At the DFT-r2SCAN level, tetragonal CdHg3Te4 (P-4m2, #115) (lattice parameters set to MgHg3Te4 values) shows a lowest ω_opt(Γ) (< 0 if imaginary) of 15.85 cm^-1.
At the DFT-PBEsol level, hexagonal HfZr2TiN4 (P-6m2, #187) shows a lowest ω_opt(Γ) (< 0 if imaginary) of 118.2 cm^-1, a phonon contribution to the basal-plane electrical resistivity at 300 K of 27.69 μΩ cm, a phonon-induced electrical resistivity in the c direction at 300 K of 9.338 μΩ cm, an electron-phonon coupling constant λ of 0.340 and an electron mean free path λ (300 K) of 9.237 nm.
At the rVV10 level, trigonal TiPtS2Se2 (P-3m1, #164) (at 3 GPa) shows a lowest ω_opt(Γ) (< 0 if imaginary) of 44.42 cm^-1.
According to MACE-MPA-0 (machine-learned potential), rhombohedral Ni2Ru3 (R-3m, #166) (lattice parameters set to Ni2Cu3 values) has a lowest ω_opt(Γ) (< 0 if imaginary) of 94.10 cm^-1.
At the DFT-PBEsol level, tetragonal HfZr2Cu (P4/mmm, #123) (biaxial ε_∥ = +1.6%, (001) plane) shows a lowest ω_opt(Γ) (< 0 if imaginary) of 94.91 cm^-1.
At the vdW-DF2 level, Ca3AsBrCl2 (P4/mmm) shows a lowest ω_opt(Γ) (< 0 if imaginary) of 30.02 cm^-1.
According to PET-MAD-S 1.6 (machine-learned potential), cubic Pt6Ag2B (Fm-3m, #225) has a lowest ω_opt(Γ) (< 0 if imaginary) of 72.44 cm^-1.
According to DFT-r2SCAN, Rb2SeSO5 (P1) has a lowest ω_opt(Γ) (< 0 if imaginary) of 48.65 cm^-1.
At the r²SCAN+rVV10 level, rhombohedral SnPS3 (R-3, #148) (uniaxial [11-20] strain of -2%) shows a lowest ω_opt(Γ) (< 0 if imaginary) of 46.62 cm^-1.
At the DFT-r2SCAN level, Cs2AlH5 (P4/mmm) shows a lowest ω_opt(Γ) (< 0 if imaginary) of 53.67 cm^-1, a mean clamped-ion dielectric constant of 3.020, a mean long-wavelength refractive index of 1.738 and a linear birefringence (e-ray index minus o-ray index) of 0.113.
According to GAM, 2H delafossite AgAlO2 (biaxial ε_∥ = -1.5%, (11-20) plane) has a lowest ω_opt(Γ) (< 0 if imaginary) of 43.22 cm^-1, a mean clamped-ion dielectric constant of 5.185 and a mean long-wavelength refractive index of 2.277.
At the PET-OMat-S (machine-learned potential) level, L10 AuCu (-2.4% uniaxial deformation along [001], cell otherwise fixed) shows a lowest ω_opt(Γ) (< 0 if imaginary) of 161.2 cm^-1.
According to DFT-r2SCAN, orthorhombic Cs2GeP2 (Ibam, #72) (biaxial ε_∥ = -2.4%, (100) plane) has a lowest ω_opt(Γ) (< 0 if imaginary) of 41.08 cm^-1.
According to MACE-MPA-0 (machine-learned potential), trigonal MgH2CdO2Cl2 (P3m1, #156) has a lowest ω_opt(Γ) (< 0 if imaginary) of 36.77 cm^-1.
According to DFT-PBEsol, rhombohedral Rh2Cu3 (R-3m, #166) (biaxial ε_∥ = +1.5%, (0001) plane) has a lowest ω_opt(Γ) (< 0 if imaginary) of 74.25 cm^-1.
At the DFT-PBEsol level, Cu3P2 (P-4m2) shows a lowest ω_opt(Γ) (< 0 if imaginary) of 74.00 cm^-1.